DFT results

We ran r²SCAN on a neutral Co-on-Ta antisite in TaCo7 (space group Fm-3m) (32-atom cell) and found that its mean outward NN displacement Δr around the defect is -0.065 angstrom and its largest host-atom relaxation distance is 0.065 angstrom. We ran SG4 on neutral N_i in YbPtSb (space group F-43m, #216) (24 atoms per supercell) and found that its DOS near EF (about ±0.4 eV) is 0.576 states/eV per atom. We ran r2SCAN+SOC on Sc5GaTe4 (space group I4/m, #87) and found that its DOS near EF (about ±0.4 eV) is 0.498 states/eV per atom. We ran PBEsol on Si2C (space group P2/m) and found that its DOS near EF (about ±0.4 eV) is 0.121 states/eV per atom. When ordered Hg0.5Zn0.5Se (space group I-42d, #122) is calculated with LDA, the calculated band-gap energy is 0.00 eV. We ran PET-OMat-S+D3(BJ) (machine-learned potential) on GaGeSe (space group R-3m, #166) and found that its V/N is 24.3 Å³/atom. When neutral Li_Os in LiOsCl6 (space group C2/m, #12) (32-atom supercell, elemental reference states) is calculated with HSE06 (remark: doubtful: it includes the strain energy of another functional's geometry), the formation enthalpy is 2.74 eV. When neutral Fe_Ga in Fe6Ga2B (space group P31m, #157) (27-atom supercell, elemental reference states) is calculated with optB88-vdW (remark: doubtful: it includes the strain energy of another functional's geometry), the formation enthalpy is 0.91 eV. When ordered K1.5Na0.5O (space group P-3m1, #164) is calculated with PBEsol, the mixing energy relative to Na2O and K2O in the P-3m1 structure is 5.762 meV atom⁻¹. We ran PBEsol on a neutral Fe vacancy in quadruple perovskite YFe4Cu3O12 (space group Im-3) (40-atom cell, from the pure elements) (remark: doubtful) and found that its formation enthalpy is 3.50 eV. When neutral Ir_Ti in CaTi2IrO8 (space group Cmmm, #65) (24-atom supercell, elemental reference states) is calculated with OFR2 (remark: doubtful: it includes the strain energy of another functional's geometry), the formation enthalpy is 6.63 eV. When PtBiS(001) (space group P2_13, #198) (t_film = 12.6 Å) is calculated with r²SCAN, the WF is 4.60 eV. When FePt2Au(110) (space group P4/mmm, #123) (t_film = 7.8 Å) is calculated with PET-OMat-S (machine-learned potential), the E_surf is 1.67 J m⁻². We ran PBEsol on IrCoAl2(110) (space group P4/mmm, #123) (t_film = 8.3 Å) and found that its net magnetic moment μ is 0.00 μB/atom. We ran HSE03 on VW5N6 (space group P-6m2, #187) and found that its DOS near EF (about ±0.4 eV) is 0.433 states/eV per atom. When BaOsCoO6(11-20) (space group P312, #149) (t_film = 5.1 Å) is calculated with PBEsol, the net magnetic moment μ is 0.33 μB/atom.